Simulation summary

## Zn2AlSbN4 [I-4]
r2SCANh results
net moment: 0.00 μB per atom

## WMoSi4 [Cccm]
r²SCAN results
energy of formation: -0.36 eV per atom

## Ti2B2N [R-3m, rhombohedral]
GGA-PBE results
energy of formation: -1.30 eV per atom

## Mn4H7 [P-43m, cubic]
r²SCAN results
net moment: 1.17 μB per atom

## MnHfO3 [Ibca]
r2SCAN+U results
volume: 12.4 Å³ per atom

## BaPtF5 [P-1, triclinic]
r²SCAN results
energy of formation: -2.68 eV per atom

## NaV2Br6 [Fdd2, orthorhombic]
r2SCAN+U results
volume: 28.6 Å³ per atom

## Li4SiS4 [I-42m, tetragonal]
r2SCANh results
net moment: 0.00 μB per atom